DFT results

At the r2SCAN+U level, AlNiO4Sc (space group Imma, no. 74) shows an effective electron mass in the b direction of 1.0 m_e, an a-axis electron effective mass of 1.4 m_e and an electron effective mass along c of 30 m_e.
At the r2SCAN+rVV10 level, AgInGeTe4 (space group I-4) shows an effective mass of electrons in the (001) plane of 0.67 m_e and an electron effective mass along c of 0.43 m_e.
According to r2SCAN+rVV10, C10H10Br4MnN2 (space group C2/c) has an electron mass 17° off the c-axis of 8.1 m_e, a m_e* (17° from a*) of 20 m_e and an effective electron mass in the b direction of 22 m_e.
At the r2SCAN+U level, HfVO4 (space group C2/m) shows an effective electron mass in the b direction of 4.8 m_e, an electron effective mass along c of 7.2 m_e and an electron effective mass perpendicular to the bc plane of 24 m_e.
According to r2SCAN, NaO5VZr (space group C2/c, no. 15) has a m_e* (17° from a*) of 1.1 m_e, an effective electron mass in the b direction of 1.5 m_e and an electron mass 17° off the c-axis of 3.1 m_e.
At the r2SCAN+rVV10 level, Br6LiPbPu (space group P-31c, no. 163) shows an effective mass of electrons in the (001) plane of 24 m_e and an electron effective mass along c of 34 m_e.
At the r2SCAN level, Cs2K4Mg2O5 (space group C2/m) shows an electron effective mass at 2° from [10−1] of 0.39 m_e, an electron effective mass at 2° from [101] of 0.45 m_e and an effective electron mass in the b direction of 0.51 m_e.
At the r2SCAN level, NaS4SiTb (space group P21/m, no. 11) shows an effective electron mass in the b direction of 0.63 m_e, an effective electron mass at 6° to the a direction of 0.82 m_e and an effective mass of electrons at an angle of 6° to the normal of the ab plane of 7.2 m_e.